First-principles data

Within MACE-MPA-0 (machine-learned potential), Al2AsSb (space group R3m) (+1.5% biaxial strain in the (0001) plane, other dimensions held) is found to have a lowest optical phonon at the zone centre (negative if imaginary) of 60.80 cm⁻¹.
In2O3 (space group Fdd2) was studied in DFT-r2SCAN, where its hole mass (harmonic mean over directions) equals 1.151 m_e.
strontium hafnate (space group Amm2) was studied in DFT-PBE, where its density equals 7.254 g/cm³, its mean distance to the nearest neighbour equals 2.202 Å, its lattice constant a equals 4.154 Å, its lattice constant b equals 5.873 Å, its lattice constant c equals 5.894 Å and its mean distance from the Hf site to its 6 nearest neighbours equals 2.080 Å. When SrHfO3 (perovskite) is measured, the density is 7.74 g/cm³ (from unit-cell volume).
Nb2Ti7 (space group P-6m2) (+1.6% uniaxial strain along [0001]) was studied in PET-OMat-S (machine-learned potential), where its energy relative to the unstrained cell equals 3.142 meV/atom and its uniaxial stress, positive in tension equals 3.615 GPa.
Within DFT (LDA), Ni3Fe5 (space group Cmmm) (+1.2% biaxial strain in the (100) plane) (remark: doubtful) is found to have a longest distance from Fe to its first shell of neighbours of 2.471 Å and a strain normal to the (100) plane of -0.552 %.
ZnCdSSe (space group P3m1) was studied in vdW-DF2 (remark: without LO-TO splitting), where its top optical phonon equals 265 cm-1.
LuYO3 (space group P3m1) (+3.6% biaxial strain in the (0001) plane, other dimensions held) was studied in revTPSS, where its theoretical smallest direct gap equals 3.929 eV.
Within RPBE, SrV2C2 (space group P4mm) (spins ferromagnetic) is found to have a net moment of 0.13 μB/atom.
NaSbO3 (space group P4/mbm) was studied in MACE-MPA-0 (machine-learned potential), where its shear modulus (Hill average) equals 95.52 GPa, its Young's modulus (Hill average) equals 232.6 GPa, its energy relative to the Pnma structure equals 24.00 meV/atom, its Poisson's ratio (Hill average) equals 0.217, its longitudinal speed of sound in a polycrystal equals 7.024 km/s and its transverse speed of sound in a polycrystal equals 4.222 km/s.
Within DFT-PBE, Au2ZnGeS4 (space group I-42m) (at 3 GPa) is found to have a volume of 21.0 Å³/atom.
strontium zirconate (space group Pm-3m) (on the lattice of BaZrO3) was studied in DFT-r2SCAN, where its theoretical smallest direct gap equals 4.169 eV.
Within DFT-PBEsol, HgBa2CoO4 (space group P4/mmm) (-0.75% uniaxial strain along [100]) is found to have a volume of 17.4 Å³/atom.